orthorhombic KAuTe in Pmma | r²SCAN+rVV10 | hole mass (along a): 0.39 m_e | hole mass (along b): 0.57 m_e | hole mass (along c): 0.67 m_e
orthorhombic CdSeO₄ in Pmn2₁ | r2SCAN | hole mass (along b): 2.7 m_e | hole mass (along a): 6.5 m_e | hole mass (along c): 8.3 m_e
GaNbF6 in R-3 | r2SCAN | hole mass (in the ab plane): 2.2 m_e | hole mass (along c): 1.2 m_e
monoclinic KNi₂(SeO₄)₂(OH)·H₂O in Cm | r²SCAN+U | hole mass (along a): 3.2 m_e | hole mass (along b): 3.6 m_e
C24H24N10O2Pd in P-1 | r²SCAN+rVV10 | hole mass (at 22° from [110]): 21 m_e
monoclinic TcICl₃ in Cc | r²SCAN+rVV10 | hole mass (at 11° from a): 3.1 m_e | hole mass (along b): 6.2 m_e | hole mass (at 11° from the normal to the ab plane): 9.6 m_e
monoclinic C₁₀H₂₂Cl₄Cu₂N₂ in P2₁/c | r²SCAN+rVV10 | hole mass (along c): 4.6 m_e
hexagonal AuInO₂ in P6₃/mmc | r2SCAN | hole mass (in the ab plane): 0.56 m_e | hole mass (along c): 4.1 m_e
Sr2MnSbO6 in I4/m | r²SCAN+U | hole mass (in the ab plane): 1.7 m_e | hole mass (along c): 0.44 m_e
tetragonal SrGaAlS₄ in P4/nbm | r2SCAN | hole mass (in the ab plane): 0.90 m_e | hole mass (along c): 1.4 m_e
monoclinic KSb₂O₄(PO₄) in C2/c | r2SCAN | hole mass (along c): 4.8 m_e | hole mass (along b): 7.4 m_e
NaLi2PO4 in Pnma | r2SCAN | hole mass (along a): 4.5 m_e | hole mass (along b): 5.0 m_e | hole mass (along c): 11 m_e
monoclinic Tl(HF)₂(AsF₆) in C2/m | r2SCAN | hole mass (at 2° from c): 1.5 m_e | hole mass (along b): 2.8 m_e | hole mass (at 2° from the normal to the bc plane): 12 m_e
tetragonal Ra₃OsO₇ in P4/mbm | r2SCAN | hole mass (in the ab plane): 1.1 m_e | hole mass (along c): 2.9 m_e
orthorhombic Cs₂IrOCl₅ in Cmcm | r²SCAN+rVV10 | hole mass (along c): 7.7 m_e | hole mass (along a): 37 m_e
monoclinic CsScV₂O₇ in C2 | r2SCAN | hole mass (along b): 2.4 m_e | hole mass (at 2° from [101]): 7.7 m_e | hole mass (at 18° from [10−1]): 11 m_e
orthorhombic Y₂HfS₅ in Pnma | r2SCAN | hole mass (along c): 0.56 m_e | hole mass (along b): 0.82 m_e | hole mass (along a): 1.0 m_e
Rb3Ag2NpBr9 in P-3m1 | r²SCAN+rVV10 | hole mass (in the ab plane): 1.8 m_e | hole mass (along c): 3.9 m_e
monoclinic K₂Nd₂US₆ in C2/m | r²SCAN+rVV10 | hole mass (along b): 9.3 m_e | hole mass (along a): 23 m_e
tetragonal ordered BaHf₀.₂₅Ti₀.₇₅O₃ in I4mm | r2SCAN | hole mass (in the ab plane): 1.1 m_e
triclinic ZrS₂IBr in P1̄ | r²SCAN+rVV10 | hole mass (at 10° from [10−1]): 1.3 m_e | hole mass (at 17° from [011]): 2.0 m_e | hole mass (at 21° from [1−11]): 8.4 m_e
rhombohedral Hg₃(BO₃)₂ in R3̄c | r²SCAN+rVV10 | hole mass (in the ab plane): 2.7 m_e | hole mass (along c): 6.3 m_e
tetragonal NaAg₂InF₈ in I422 | r2SCAN | hole mass (along c): 34 m_e
monoclinic Mg₅CoO₆ in C2/m | r²SCAN+U | hole mass (at 8° from the normal to the ab plane): 4.4 m_e | hole mass (along b): 5.6 m_e | hole mass (at 8° from a): 12 m_e
monoclinic KAgZrS₃ in P2₁/m | r2SCAN | hole mass (along b): 0.50 m_e | hole mass (along [101]): 1.6 m_e
C9H6O2 in P-1 | r²SCAN+rVV10 | hole mass (at 8° from the normal to the bc plane): 1.7 m_e | hole mass (along b): 4.7 m_e
triclinic (C₄H₆O₆)(C₄H₄N₂) in P1 | r²SCAN+rVV10 | hole mass (at 2° from a): 10 m_e
triclinic TiV₁₅O₂₄ in P1 | r²SCAN+U | hole mass (along a): 1.0 m_e | hole mass (at 6° from c): 41 m_e
orthorhombic CsHoCoSe₃ in Cmcm | r²SCAN+rVV10 | hole mass (along c): 0.52 m_e | hole mass (along a): 0.79 m_e | hole mass (along b): 47 m_e
rhombohedral BaMg₂V₂O₈ in R3̄ | r2SCAN | hole mass (in the ab plane): 4.8 m_e | hole mass (along c): 3.0 m_e
Mn2FeSnO6 in P1 | r²SCAN+U | hole mass (at 21° from the normal to the bc plane): 1.3 m_e | hole mass (at 8° from [11−1]): 5.0 m_e | hole mass (at 12° from b): 8.0 m_e
monoclinic ZnIn₂S₄ in P2/m | r²SCAN+rVV10 | hole mass (normal to the ab plane): 0.36 m_e | hole mass (along b): 3.2 m_e | hole mass (along a): 4.2 m_e